Calculated properties

Calculations on CaNiN (P42/mmc) with anisotropic Eliashberg theory in PBEsol yield a superconducting temperature by anisotropic Eliashberg theory of 0.0 K. With r²SCAN, we obtain for Mn4GaGe (P4/nmm, no. 129) a shear modulus of 57 GPa and a Young's modulus of 139 GPa. Calculations on Ti4NbAl (P21/m) with r2SCAN, quasi-harmonic to first order yield a mean linear thermal expansion at 300 K by r2SCAN of 8.1 10⁻⁶/K, a mean linear thermal expansion from 300 to 1000 K by r2SCAN of 8.6 10⁻⁶/K, a mean Grüneisen parameter at 300 K by r2SCAN of 1.24 and a thermal pressure coefficient at 300 K by r2SCAN of 2.85 MPa/K. With r²SCAN, we obtain for RbBe(BF4)F2(11-1) (Pm, no. 6) a surface energy of 0.23 J/m². With r²SCAN, we obtain for Sr3RuSb3 (P-6m2) a net moment of 0.00 μB per atom. With r²SCAN, we obtain for ThMn2B2 (I4/mmm, no. 139) a volume of 13.7 Å³ per atom. With r²SCAN, we obtain for Mg3InN3 (P2_1/c, no. 14) a volume of 13.4 Å³ per atom. With r²SCAN, we obtain for Cd3Cr9TeS15 (P1, no. 1) a shear modulus of 31 GPa and a Young's modulus of 82 GPa. With r²SCAN, we obtain for ZrAuIn (F-43m, no. 216) an energy of formation of -0.62 eV per atom. Calculations on Mn4AlSnGe (P4/nmm, no. 129) with r²SCAN (remark: the magnetic order is undecided) yield a largest atomic moment of 3.95 μB, a magnetisation of 0.77 T, a size of the spin polarisation at Fermi level of 25 % and a lead of parallel spins over the best other order of -71 meV per magnetic atom. Calculations on KSb5O12 (R3m, no. 160) with r²SCAN yield an energy of formation of -1.53 eV per atom. With r²SCAN, we obtain for Sc2NiCu(100) (Pm-3m, no. 221) (NSP calculation) a surface energy of 1.69 J/m². With HSE06 with spin-orbit coupling, we obtain for Th2COTe (I-4m2, no. 119) a band gap with spin-orbit coupling in HSE06 of 1.48 eV, a spin splitting at the valence edge in HSE06 of 126 meV, a linear coefficient of the valence edge's spin splitting in HSE06 of 0.63 eV Å, a share of Rashba's pattern in the valence edge's spins in HSE06 of 0.00 %, a share of the valence edge's spins on one axis in HSE06 of 70 % and an overall share of the valence edge's spins on one axis in HSE06 of 35 %. With r²SCAN, we obtain for Ca3LaNiTi2N6 (I4mm, no. 107) a shear modulus of 42 GPa and a Young's modulus of 113 GPa. Calculations on the (01-12) surface of ZnAl2S4 (R32) with r²SCAN yield a surface energy of 0.31 J/m². Calculations on Fe2Pd2Pt (I4/mmm, no. 139) with r²SCAN yield a volume of 14.1 Å³ per atom. Calculations on GeRu2O7 (P2_1/m, no. 11) with r2SCAN+rVV10 yield an energy of formation of -1.25 eV per atom. With OFR2, we obtain for L10 FePd a net moment of 1.66 μB per atom. In the lab, FePd (disordered fcc, Fm-3m) shows a saturation moment per atom of 1.5 μB (298 K, atomically disordered). With r2SCAN+rVV10, we obtain for CuAuO(SeO3) (P-1, no. 2) a density of 6.71 g/cm³, an energy above competing phases of 60 meV/atom and a cohesive energy of 3.73 eV/atom. With r²SCAN, we obtain for YAu3O3 (C2, no. 5) a volume of 14.9 Å³ per atom. With r2SCAN+rVV10, we obtain for Ti2TaS5 (P3m1, no. 156) an energy of formation of -1.51 eV per atom. Calculations on CsRbCu4F12(112) (I-4m2, no. 119) with r2SCAN+rVV10 (remark: perhaps lowered by a distortion) yield a surface energy of 0.59 J/m². Calculations on GeSi2Te5 (P-1, no. 2) with r2SCAN+rVV10 yield a net moment of 0.00 μB per atom. Calculations on HfGeAs2 (Pmmn, no. 59) with r2SCAN+rVV10 yield a net moment of 0.00 μB per atom. Calculations on K8Sr8Zr3Ti5Ru8O48 (R3m, no. 160) with r²SCAN yield a density of 5.24 g/cm³, an energy above competing phases of 7 meV/atom and a cohesive energy of 5.57 eV/atom. Calculations on LiTi2Fe2Rh4Ge3 (P-3m1, no. 164) with GGA-PBEsol yield a volume of 12.7 Å³ per atom. Calculations on InTaN (Cmc21) with r²SCAN yield a calculated band gap of 0.00 eV. With r²SCAN, we obtain for Mg3MoN4 (Fmm2, no. 42) a net moment of 0.00 μB per atom. Calculations on Sc6Os7Al16 (Fm-3m, no. 225) with r²SCAN yield a density of 7.18 g/cm³, an energy above competing phases of 3 meV/atom, a cohesive energy of 5.43 eV/atom and a states at Fermi level of 0.44 per eV per atom. Calculations on As2Se2S (C2/m, no. 12) with r2SCAN+rVV10 yield a density of 4.76 g/cm³, an energy above competing phases of 36 meV/atom and a cohesive energy of 3.04 eV/atom. With PBEsol+DMFT at 600 K with a fixed double counting, we obtain for Sc2Fe3Ge2Si3 (P4/mnc, no. 128) (double counting: fixed, kelvin: 600) a magnetic ions' share of the states at the poorer edge of the gap by DMFT, taken as 0 if there is no gap or a wide band sets it of 0.00 %. With r²SCAN, we obtain for Zr3Si (P42/n) an energy of formation of -0.60 eV per atom. As measured, it has a formation enthalpy of -52 kcal/mol (single crystal, 298.15 K).